Computed values

vacancy-compensated Ba-doped Hf₀.₅Zr₀.₅O₂ (monoclinic, P21/c) with 3.12% Ba on cation sites and 1.56% vacancies on O sites, clamped to the polar phase's (001) plane at -3% biaxial strain, in its own lowest orientation, one quasi-random Zr16Hf15BaO63 cell
functional: r2SCAN
remark: not checked against measurements
average low-frequency dielectric constant at constant strain: 18.1
ε_⊥ at constant strain (long axis ∥ film normal, twofold axis in the film plane): 16.0
one third of the trace of the optical dielectric tensor: 4.74
lowest principal clamped static permittivity ε^S: 15.5
intermediate principal static dielectric constant (strain-clamped): 19.1
highest principal static relative permittivity at constant strain: 19.6

TiO₂ crystallized in the anatase phase, (101) film at +2% biaxial strain, space group C2/m, the ideal anatase cell's axes, single domain at 0 K and fixed strain
functional: PBEsol
remark: the same calculation in r2SCAN+rVV10 missed its lab check
average static permittivity ⟨ε_s⟩: 64.8
out-of-plane static dielectric constant: 49.7
static dielectric tensor component ε_aa: 54.8
static permittivity in the b direction: 109
static dielectric tensor component ε_cc: 30.5

tetragonal P42/nmc HfO₂ with Al substituting 6.25% of the cation sites and charge-compensating vacancies on 1.56% of the O sites, clamped to the polar phase's (001) plane at 0% biaxial strain, in its own lowest orientation, one quasi-random Hf30Al2O63 cell
functional: r2SCAN
remark: the same calculation in r2SCAN+rVV10 missed its lab check; the tetragonal cell is distorted, and is tetragonal only on average
average low-frequency dielectric constant at constant strain: 28.7
strain-clamped static relative permittivity normal to the film, fourfold axis perpendicular to the film normal: 34.1
lowest principal clamped static permittivity ε^S: 20.2
intermediate principal static dielectric constant (strain-clamped): 31.3
highest principal static relative permittivity at constant strain: 34.5

vacancy-compensated B-doped HfO₂ (monoclinic, P21/c) with 12.5% B on cation sites and 3.12% vacancies on O sites, stress-free, one quasi-random Hf28B4O62 cell
functional: LDA
average low-frequency dielectric constant at constant strain: 15.4
lowest principal clamped static permittivity ε^S: 13.5
intermediate principal static dielectric constant (strain-clamped): 15.8
highest principal static relative permittivity at constant strain: 16.9

anatase TiO2 with 1 La for Ti and 1 F for O in 8 formula units, lowest arrangement found, stress-free, space group P1, the ideal anatase cell's axes a ≤ b, single domain at 0 K and fixed strain
functional: PBEsol
remark: the same calculation in r2SCAN+rVV10 missed its lab check; a very soft mode makes the permittivity uncertain along one axis; functionals give different space groups; the cell is polar, so this may be a frozen ferroelectric's response
average static permittivity ⟨ε_s⟩: 71.3
static dielectric tensor component ε_aa: 39.5
static permittivity in the b direction: 144
static dielectric tensor component ε_cc: 30.3

polar orthorhombic (Pca21) ZrO2 with Ge on 9.38% of the cation sites, stress-free, one quasi-random Zr29Ge3O64 cell
functional: LDA
average low-frequency dielectric constant at constant strain: 29.2
static dielectric constant for E ∥ a (long axis), clamped cell: 20.5
κ along b (static, fixed strain): 30.5
static dielectric constant along the polar c axis at fixed strain: 36.7

Al-doped m-Hf₀.₅Zr₀.₅O₂ (space group P21/c), 6.25 cat.% Al, with 1.56% compensating and 3.12% uncompensated vacancies on the O sites, stress-free, one quasi-random Hf15Zr15Al2O61 cell
functional: LDA
remark: not checked against measurements
average low-frequency dielectric constant at constant strain: 19.0
one third of the trace of the optical dielectric tensor: 5.66
lowest principal clamped static permittivity ε^S: 15.5
intermediate principal static dielectric constant (strain-clamped): 20.2
highest principal static relative permittivity at constant strain: 21.2

Ce-doped m-Hf₀.₅Zr₀.₅O₂ (P21/c), 6.25 cat% Ce, clamped to the polar phase's (111) plane at +1% biaxial strain, in its own lowest orientation, one quasi-random Hf15Zr15Ce2O64 cell
functional: r2SCAN
remark: not checked against measurements
average low-frequency dielectric constant at constant strain: 21.3
static permittivity normal to the film at fixed strain, with its long axis at about 55° to the film's normal, its twofold axis at about 55° to the film's normal and the normal within its obtuse angle: 22.6
one third of the trace of the optical dielectric tensor: 5.01
lowest principal clamped static permittivity ε^S: 18.6
intermediate principal static dielectric constant (strain-clamped): 22.0
highest principal static relative permittivity at constant strain: 23.2

vacancy-compensated Be-doped HfO₂ (monoclinic, P21/c) with 6.25% Be on cation sites and 3.12% vacancies on O sites, stress-free, one quasi-random Hf30Be2O62 cell
functional: LDA
average low-frequency dielectric constant at constant strain: 16.1
lowest principal clamped static permittivity ε^S: 13.8
intermediate principal static dielectric constant (strain-clamped): 16.6
highest principal static relative permittivity at constant strain: 17.9

Si-doped m-HfO₂ (space group P21/c), 3.12 cat.% Si, with uncompensated O vacancies at 3.12% of O sites, stress-free, one quasi-random Hf31SiO62 cell
functional: PBEsol
remark: not checked against measurements
average low-frequency dielectric constant at constant strain: 19.0
one third of the trace of the optical dielectric tensor: 5.30
lowest principal clamped static permittivity ε^S: 15.2
intermediate principal static dielectric constant (strain-clamped): 18.9
highest principal static relative permittivity at constant strain: 23.0

tetragonal P42/nmc HfO₂ with La substituting 12.5% of the cation sites and charge-compensating vacancies on 3.12% of the O sites, stress-free, one quasi-random Hf28La4O62 cell
functional: r2SCAN+rVV10
remark: this method missed its lab check; the tetragonal cell is distorted, and is tetragonal only on average; linear only in small fields; nearer to cubic than to tetragonal
average low-frequency dielectric constant at constant strain: 33.7
lowest principal clamped static permittivity ε^S: 27.8
intermediate principal static dielectric constant (strain-clamped): 28.1
highest principal static relative permittivity at constant strain: 45.1

vacancy-compensated La-doped ZrO₂ (monoclinic, P21/c) with 12.5% La on cation sites and 3.12% vacancies on O sites, clamped to the polar phase's (001) plane at -2% biaxial strain, in its own lowest orientation, one quasi-random Zr28La4O62 cell
functional: LDA
remark: not checked against measurements
average low-frequency dielectric constant at constant strain: 23.5
ε_⊥ at constant strain (long axis ∥ film normal, twofold axis in the film plane): 19.7
one third of the trace of the optical dielectric tensor: 5.23
lowest principal clamped static permittivity ε^S: 18.5
intermediate principal static dielectric constant (strain-clamped): 20.9
highest principal static relative permittivity at constant strain: 31.0